DFT results

monoclinic Pd$_2$PtAg$_6$ (C2/m) / r2SCAN / smallest silver–silver separation d$_{min}$: 2.81 Å / NN Pd–Ag separation: 2.82 Å / NN Pt–Ag separation: 2.85 Å
hexagonal TiIrSi (P-62m) / r2SCAN / NN Ir–Si separation: 2.39 Å / NN Ti–Si separation: 2.67 Å
Ti4AuC2S (P-6m2) / r2SCAN / NN Ti–C separation: 2.13 Å / NN Ti–S separation: 2.48 Å / NN Ti–Au separation: 2.86 Å
orthorhombic PbAc$_3$Te$_2$ (Immm) / r²SCAN+rVV10 / NN Pb–Ac separation: 3.33 Å / NN Ac–Te separation: 3.37 Å
tetragonal EuYbHg$_2$Bi$_4$ (I4mm) / r²SCAN+rVV10 / NN Hg–Bi separation: 3.16 Å / NN Yb–Hg separation: 3.37 Å / smallest bismuth–bismuth separation d$_{min}$: 3.38 Å / NN Eu–Bi separation: 3.40 Å
monoclinic Cu$_2$NiSnO$_4$ (P2/m) / r²SCAN+U / NN Cu–O separation: 1.83 Å / NN Sn–O separation: 2.04 Å / NN Ni–O separation: 2.08 Å
Y6CrBi2 (P-62m) / r²SCAN+rVV10 / NN Y–Cr separation: 2.96 Å / NN Y–Bi separation: 3.23 Å
tetragonal Y$_5$Pd$_4$Ag (P4/mmm) / r2SCAN / NN Y–Pd separation: 3.01 Å / NN Y–Ag separation: 3.13 Å